{"formula": "delafossite PdCoO2", "sg": "R-3m", "xc": "AM05", "cell volume per atom [Å3/atom]": 10.1}
{"formula": "CsNa2BiBr6", "sg": "R3", "case": "+2.4% biaxial strain in the (0001) plane", "xc": "r2SCAN", "strain perpendicular to the (0001) plane [%]": -2.201}
{"formula": "Mg4Zn2S4TeSe", "sg": "Cm", "case": "+1.5% shear strain between [001] and [010]", "xc": "PET-OMat-S (machine-learned potential)", "ΔE vs. the undeformed cell [meV/atom]": 0.291, "shear stress component [GPa]": 0.256}
{"formula": "monoclinic Ni5Ge", "sg": "#12", "xc": "HSE06", "remark": "doubtful", "cell volume per atom [Å3/atom]": 11.3}
{"formula": "trigonal CV2", "sg": "#164", "case": "[0001] axis strained uniaxially by +1%", "xc": "HSE06", "N(E) within ~0.2 eV of E_F [states/eV per atom]": 0.317, "average Fermi velocity [10⁵ m/s]": 2.748, "ΔE vs. the undeformed cell [meV/atom]": 1.694, "uniaxial stress (tension positive) [GPa]": 4.827}
{"formula": "tetragonal CaFePtSi2", "sg": "#119", "xc": "MS1", "enthalpy of formation [eV/atom]": -0.62}
{"formula": "HfTiCSb", "sg": "P-6m2", "xc": "r2SCAN-L", "calculated E_g [eV]": 0.00}
{"formula": "Cu2HfSe3", "sg": "C2/m", "xc": "PBEsol", "lowest optical-branch frequency at the BZ center (negative for an imaginary mode) [1/cm]": 40.45, "orientation-averaged phonon thermal conductivity at room temperature [W/(m K)]": 2.036, "directionally averaged lattice thermal conductivity at room temperature without isotope scattering [W/(m K)]": 2.041}
{"formula": "Co2Al2Ge", "sg": "P-3m1", "xc": "HISS", "N(E) within ~0.2 eV of E_F [states/eV per atom]": 0.394, "modulus of rigidity (Hill average) [GPa]": 109.4, "Hill-averaged Young's modulus [GPa]": 273.6, "elastic constant C11 [GPa]": 330.2, "elastic constant C12 [GPa]": 134.8, "elastic constant C13 [GPa]": 95.20}
{"formula": "SrCa2CuN", "sg": "P4/mmm", "xc": "LAK", "enthalpy of formation [eV/atom]": -0.39}
{"formula": "rhombohedral NaAgCl6", "sg": "#148", "xc": "r2SCAN", "electron band mass [m_0]": 2.52}
{"formula": "Ca4S3Se", "sg": "P4/mmm", "case": "at 0.5 GPa", "xc": "PBEsol", "remark": "without LO-TO splitting", "highest Γ-point phonon frequency [1/cm]": 281}
{"formula": "monoclinic CaRu2S4O2", "sg": "#5", "xc": "PBEsol", "remark": "doubtful: the cell and its end members may not have kept one structure", "ΔH_mix relative to CaRu2O6 (P-31m) and CaRu2S6 (P-31m) [meV/atom]": 116.8}
{"formula": "LaGaAl", "sg": "Amm2", "xc": "HSE06", "remark": "doubtful: it includes the strain energy of another functional's geometry", "enthalpy of formation [eV/atom]": -0.71}
{"formula": "orthorhombic SrLaAuSTe2", "sg": "#63", "xc": "PBEsol", "cell volume per atom [Å3/atom]": 27.9}
{"formula": "triclinic InBiTa2O8", "sg": "#2", "xc": "r2SCAN", "cell volume per atom [Å3/atom]": 12.8}